ωB97X-D3(BJ) run on gaseous TiCl3(hfac)⁻, doublet, anion of: trichloro(hexafluoroacetylacetonato)titanium finished: min ∠Cl-Ti-O = 84 °, largest Cl–Ti–O bond angle = 177 °, θ_O-Ti-O = 82 °